DFT results

| formula | symmetry | case | functional | remark | result | expt. |
|---|---|---|---|---|---|---|
| C15 LuRh2 | Fd-3m | Ru substitutional on Rh, 1-in-16 replacement | r²SCAN | - | lattice constant a 7.416 Å; mean distance from the doped site to its 6 nearest neighbours 2.601 Å; change in volume per atom 0.049 % | - |
| FeSi | - | (110) film, about 14 Å thick, with Ru for the outermost Fe | TASK | - | density of states within about 0.2 eV of the Fermi level 0.197 states/eV per atom | - |
| Ag2 As2 Cu4 S5 Se3 | Cm | - | MACE-MPA-0 (machine-learned potential) | - | shear modulus (Hill average) 16.44 GPa; Young's modulus (Hill average) 44.76 GPa; highest zone-centre vibration of the computed cell 290.3 cm⁻¹; energy of mixing from AgCu2AsS4 and AgCu2AsSe4 in the I-42m structure 2.731 meV/atom; Poisson's ratio (Hill average) 0.362; longitudinal speed of sound in a polycrystal 3.906 km/s | - |
| Al2 Ni1 Pt1 | Fm-3m | - | GGA-PBEsol | - | volume 13 Å³/atom | - |
| Mg4 O7 Zn3 | Imm2 | - | HSE | - | calculated widest gap near the Fermi level 4.107 eV; calculated gap between filled and empty levels 4.107 eV | - |
| Na2 O6 Te1 Zr1 | R-3 | - | HSE | - | calculated smallest direct gap 4.839 eV | - |
| Cu1 Hf6 Te2 | P-62m | - | r²SCAN | - | density of states within about 0.2 eV of the Fermi level 0.417 states/eV per atom | - |
| Bi2 O12 S3 | C2/c | Ti substitutional on Bi, 1-in-4 replacement | r2SCAN+D3(BJ) | - | net spin moment of the cell 1 μB | - |
| Bi1 Br1 Sr4 Te2 | I4/mmm | - | AM05 | - | calculated band gap 1.4 eV | - |
| Cd1 Mg2 S2 Se1 | Cmc21 | (100) surface, 12.3 Å thick | HSE | - | surface energy 0.5 J/m2 | - |
| Ir1 Sn2 | Fm-3m | (311) surface, 3.8 Å thick | GGA-PBEsol | - | density of states within about 0.2 eV of the Fermi level 0.610 states/eV per atom | - |
| Cs3 H6 Ir1 | Fm-3m | (110) surface, 6.3 Å thick | r2SCAN+D3(BJ)+SOC | - | surface energy 0.4 J/m2 | - |
| Al4 Np1 | Imma | (100) surface, 4.4 Å thick | PBEsol+SOC | not the ground state | largest spin moment on one atom 3.560 μB; largest orbital moment on one atom, in size 3.575 μB | - |
| La1 Ni4 Ti7 | Cm | small pair separation | r2SCAN+SOC | doubtful: it includes the strain energy of another functional's geometry | interaction energy of the pair (negative for attraction) -0.880 eV | - |
| In1 La2 Pt3 Zn4 | P-4m2 | neutral antisite Pt on the Zn sublattice (site 2 of 3), 30-site supercell | N12 | - | density of states within about 0.4 eV of the Fermi level 0.558 states/eV per atom | - |
| O4 Sc4 Se4 Ti1 | C2/m | (100) surface, 19.7 Å thick | HSE12s | doubtful | calculated smallest direct gap 0.252 eV | - |
| N8 Nb1 Ti7 | R-3m | H substitutional on N (site 2 of 4), 4.17% H doping | r²SCAN | - | lattice constant a 3.004 Å; lattice constant c 59.02 Å; mean distance from the doped site to its 6 nearest neighbours 2.111 Å; change in volume per atom -0.296 % | - |
| stishovite (SiO2) | P42/mnm | (110) surface, 8.9 Å thick | r2SCAN+D3(BJ) | - | surface energy 1.8 J/m2 | SiO2 (phase not stated): mean surface energy = 0.287 J/m² (surface free energy in vacuo) |
| As1 In2 Sb1 | Pmc21 | (110) surface, 3.9 Å thick | HSE | - | electron affinity 3.4 eV | - |
| Ge3 Mo2 | C2/m | neutral interstitial Ge, 30-atom simulation cell, Mo-rich chemical potentials | r²SCAN | - | formation energy 0.5 eV | - |
| Mg1 Sb1 Zr1 | P4/nmm | (001) surface, 14.7 Å thick | GGA-PBEsol | - | density of states within about 0.2 eV of the Fermi level 0.319 states/eV per atom | - |
| C1 N6 Nb6 W1 | Cm | - | GGA-PBEsol | - | density of states within about 0.4 eV of the Fermi level 0.167 states/eV per atom | - |
| Br4 Mg1 Pb1 | P2/m | 2D sheet, 2 layers thick | r2SCAN+rVV10 | - | cleavage energy 0.2 J/m2 | - |
| Ni3Sn | I4/mmm | (100) surface, 7.5 Å film | r2SCAN+rVV10 | - | surface energy 2.2 J/m2 | - |